DFT results

* 0.25 ML O(fcc)/Ir(111)-(2×2), surface Ir atom (bonded to O and 9 Ir, and to Br of the adsorbate; 1.1 Å below the adsorbate-free surface's top heavy atom; one of 3 alike) beside reacted SiBr4 (split into Br2Si (on Ir and O) and 2 × Br (on Ir)), adsorbate coverage of 0.98 per nm²: RPBE ΔSCF on r2SCAN+rVV10 geometries (remark: its lab check passed, but had no case like this; other products may be lower) EB(Ir 4f7/2) (EF = 0, calibrated to one experimental line) 60.68 eV, Ir 4f7/2 core-level shift with respect to the substrate line -0.13 eV